First-principles data

| compound | case | functional | remark | energy of formation for charge state -1 [eV] |
|---|---|---|---|---|
| an interstitial O2 molecule in amorphous In-Zn oxide (In:Zn = 5:1) | at a site beside a void where it rests at charge 0 as a triplet O2 molecule, with O bonded to no metal, and O bonded to no metal, Fermi level at the conduction band minimum, against O2 gas | DD-PBE0 | a learned potential made the glass; not checked against measurements, and a related check on crystals missed; without dispersion; one site in one model; includes a lasting rearrangement of the glass | 0.49 |